DFT results

Calculations on initially bare (100)-oriented MgO after a surface uptake of 11.4 × 10¹⁴ HF/cm² (in-plane supercell area: 1.41 nm2) with HSE06//r2SCAN+rVV10 (remark: a rebuilt layer, which a real surface needn't reach) yield an E_VBM − E_vac for the upper half of the slab of -6.77 eV and a conduction band edge of the slab's upper half on the absolute (vacuum) scale of -1.00 eV.
Calculations on the reaction OH* + BuSH → SBu* + H2O (BuSH = butanethiol) on α-cristobalite SiO2(101) with 4.9 single silanols per nm² (1.63 nm² cell, gas at 10 Pa) with transition-state theory on optB88-vdW//r2SCAN+rVV10 (remark: r2SCAN+rVV10 missed its lab check on sticking probabilities) yield a log10(r_net / s⁻¹) per site at 150 °C, competing reactions neglected of -10.7, a log10(r_net / s⁻¹) per site at 250 °C, competing reactions neglected of -9.0, a log10(r_net / s⁻¹) per site at 350 °C, competing reactions neglected of -7.8 and a log10(r_net / s⁻¹) per site at 450 °C, competing reactions neglected of -6.9.